Calculated properties

Within WC, intermetallic Ba4ZnAl [P4/mmm] (remark: doubtful) is found to have a mean density of states in a window of roughly ±0.2 eV centred on E_F of 0.796 states/eV per atom.
intermetallic BaSr2La [P4/mmm] was studied in HSE, where its mean density of states in a window of roughly ±0.2 eV centred on E_F equals 1.076 states/eV per atom and its average Fermi velocity equals 2.341 10⁵ m/s.
WC-type zirconium monotelluride (+1.5% [11-20] uniaxial strain) was studied in r²SCAN, where its mean density of states in a window of roughly ±0.2 eV centred on E_F equals 0.144 states/eV per atom, its E(ε) − E(0) equals 1.438 meV atom⁻¹ and its uniaxial stress (+ tensile, − compressive) equals 1.331 GPa.
intermetallic SrPt2In2 [I4/mmm] was studied in BLYP, where its mean density of states in a window of roughly ±0.2 eV centred on E_F equals 0.509 states/eV per atom.
Within HSE, NbTa2C2 [R-3m] is found to have a mean density of states in a window of roughly ±0.2 eV centred on E_F of 0.235 states/eV per atom.
intermetallic Au3In [Pm-3m] was studied in SG4, where its mean density of states in a window of roughly ±0.2 eV centred on E_F equals 0.312 states/eV per atom and its average Fermi velocity equals 11.70 10⁵ m/s.
hafnium ditelluride [P63mc] (constrained to the TiTe2 lattice) was studied in r²SCAN+rVV10, where its mean density of states in a window of roughly ±0.2 eV centred on E_F equals 0.293 states/eV per atom.
Within DFT-LDA, InNb4C2O [P-6m2] is found to have a mean density of states in a window of roughly ±0.2 eV centred on E_F of 0.403 states/eV per atom.